Calculated properties

| compound | symmetry | system | functional | remark | result |
|---|---|---|---|---|---|
| the first intermediate in the aqueous cleavage of the In-O bond of In(OH)2(H2O)-OIn(OH)2(H2O) (a cluster model of In2O3) by HF2⁻ | - | 3 further explicit waters, etchant at 1 mol/L, a path on which the metal first binds the new group; at this point: with the bond whole and a new group other than water on the metal | B3LYP-D4/C-PCM | - | In(central)–O(leaving) bond length 2.156 Å; new-bond length d(In–F) 2.130 Å; angle between the newly formed bond and the leaving-group bond 90 degrees |
| acac adsorbed on Al/Ni-terminated NiAl(110) precovered with 12.8 Al per nm² | - | 0.94 nm² cell, acac: acetylacetonate | rev-vdW-DF2 | this method missed its lab check on clean surfaces; the surface itself rearranges | reaction energy to form it from the gases CH4, H2O and H2 3.18 eV; adsorption energy relative to that on the clean surface (positive = destabilized) -0.83 eV |
| carbon (C) | Fd-3m | S(C), charge state q = 0 | r2SCAN meta-GGA | - | radial distance R of the 3 nearest C atoms from S 1.67 Å; longitudinal force constant ΦL(S–C) for the 3 C atoms nearest to S 21.4 eV/Å²; distance between S and its 4th closest C neighbour 1.98 Å; k_stretch(S–C) for the 4th nearest C 8.5 eV/Å² |
| monoclinic (P21/c) ZrO2 with Mg on 3.12% of the cation sites and compensating vacancies on 1.56% of the O sites | - | clamped to the polar phase's (001) plane at +3% biaxial strain, in its own lowest orientation, one quasi-random Zr31MgO63 cell | DFT (PBEsol) | not checked against measurements | mean static relative permittivity at constant strain 20.6; static out-of-plane κ at fixed strain, long and twofold axes in the film plane 22.3; average high-frequency dielectric constant ε∞ 5.20; lowest principal clamped static permittivity ε^S 17.8; ε2^S (static, ε1^S ≤ ε2^S ≤ ε3^S, principal values) 21.6; ε_max^S (static, largest principal value) 22.3 |
| the gas-phase dissociative ionization e⁻ + SbFBr → SbF⁺ + Br + 2 e⁻ | - | - | B2GP-PLYP-D3(BJ)//ωB97X-D3(BJ) | not checked against measurements | thermochemical threshold Eth(0 K) 11.34 eV |
| α-Al2O3 | R-3c | Ca on Al's site, net spin 2 μB at charge +1 and 1 μB at charge 0 | HSE06 hybrid DFT | such values missed their lab check | effective vibrational quantum ħΩ at charge +1 along the generalized coordinate Q between charge states +1 and 0 54 meV; relaxation energy in charge state 0, from the equilibrium geometry of charge state +1 1.53 eV; dimensionless Huang–Rhys coupling constant S for the defect relaxing in charge state 0 from its charge +1 geometry 21; effective vibrational quantum ħΩ at charge 0 along the generalized coordinate Q between charge states +1 and 0 65 meV |
| AlN in the flat-layer P6_3/mmc-type hexagonal structure (planarity imposed), 16.7% of cation sites occupied by In | - | fully relaxed Al40In8N48 supercell, one special quasi-random structure | r2SCAN+rVV10 | - | V per cation 21.11 Å³; ratio of the c to the a lattice parameter 1.289 |
| the aqueous cleavage of the Si-Si bond of Si(SiH3)F2-SiH3 (a cluster model of silicon) by HF2⁻ | - | 3 further explicit waters, etchant at 1 mol/L, associative path | ωB97M-V/C-PCM//B3LYP-D4 | this method missed its lab check; in ωB97M-V/SMD it lies below a neighboring minimum, so is no barrier from that side; the vibrations don't confirm a saddle | G_rel of the 1st TS (forming Si–F bond, 25 °C, zero at separated reactants) 17.5 kJ mol⁻¹ |
| am-In2O3 | - | O atom (bonded to 4 In; 3.37 Å from the defect) at an O vacancy (charge +2; the missing O was bonded to 3 In; nearest metals In at 2.2 Å, In at 2.4 Å, In at 2.6 Å, In at 3.2 Å and In at 3.6 Å) | r2SCAN meta-GGA | not checked against measurements; a learned potential made the glass; without the cell's charged background, about 0.2 eV higher per unit of positive charge; with the core hole its sign may differ | O 1s binding energy shift in the initial-state approximation, relative to the O mean in the pristine film 0.03 eV; change in the atom's initial-state O 1s binding energy on introducing the defect -0.04 eV |
| gaseous WCl3Br | - | name: bromotrichlorotungsten | r2SCAN-D4//ωB97X-D3(BJ) | not checked against measurements | IP_vert 8.07 eV; IE_ad 7.88 eV; EA_vert 1.45 eV; electron affinity (adiabatic) 2.00 eV; anion VDE 2.59 eV |
| rhodium (Rh) | Fm-3m | Si solute atom at an Rh lattice site, coherent TB on (111), | r2SCAN meta-GGA | this method missed its lab check | Δγ per 1% of sites (dilute random solution estimate) -5.2 mJ/m² |
| amorphous InGaZnO4 of low density (5.24 g/cm³) | - | O atom (of a hydroxyl; neighbours Zn at 2.05 Å (which has 4 O), In at 2.16 Å (5 O); H at 0.962 Å; 0.96 Å from the defect) at interstitial H (charge -1; as a hydroxyl; nearest metals Zn at 2.7 Å, In at 2.8 Å, Ga at 2.8 Å, In at 3.0 Å and Zn at 3.1 Å) | r2SCAN meta-GGA | not checked against measurements; a learned potential made the glass; metals trap two of the electrons, and in HSE06 such forms are almost never as stable as charge +1; includes a lasting rearrangement of the glass; without the cell's charged background, about 0.2 eV higher per unit of positive charge; with the core hole its sign may differ | O 1s binding energy shift in the initial-state approximation, relative to the O mean in the pristine film 0.64 eV; change in the atom's initial-state O 1s binding energy on introducing the defect 0.61 eV |
| CH3CH2CH2CH3 adsorbed on Si-terminated CoSi2(111) | - | - | r2SCAN+rVV10//rev-vdW-DF2 | the same calculation in rev-vdW-DF2 missed its lab check on binding energies | G_ads (harmonic), 10 Pa, 200 °C 0.76 eV; G_ads (harmonic), 10 Pa, 300 °C 0.98 eV; G_ads (harmonic), 10 Pa, 400 °C 1.20 eV |
| Si-H scission by H2O (aq., Si(GeH3)2F-H cluster for SiGe) | - | in neat water with 3 additional explicit waters, associative route | PBE0-D3(BJ)/SMD//B3LYP-D4 | this method missed its lab check; in ωB97M-V/SMD it lies below a neighboring minimum, so is no barrier from that side | relative Gibbs free energy of TS1 (Si-O bond forming and 2 H transfers, 25 °C, separated reactants set to zero) 60.7 kJ mol⁻¹ |
| gas-phase reaction MoMe5 → MoMe4 + Me | - | - | a collision-limit estimate on CCSD(T)//PBE0-D3(BJ) | not checked against measurements | maximum possible log10 k∞ at 200 °C, k∞ in s⁻¹ 2.7; maximum possible log10 k∞ at 300 °C, k∞ in s⁻¹ 5.3; maximum possible log10 k∞ at 400 °C, k∞ in s⁻¹ 7.2 |
| EtCp–SiCl bond cleavage in adsorbed cyclo[C(CH2CH3)(SiCl)CHCHCHCH] on Si-terminated NiSi2(111) (both fragments adsorbed) | - | - | harmonic transition-state theory on optB88-vdW//rev-vdW-DF2 | the same calculation in rev-vdW-DF2 missed its lab check on barriers; no saddle, as the path falls straight to the products | lg(k_fwd/s⁻¹) at 200 °C 10.1; lg(k_fwd/s⁻¹) at 300 °C 10.8; lg(k_fwd/s⁻¹) at 400 °C 11.3; log10 kb (s⁻¹ per site, unit coverages) at 300 °C 10.0 |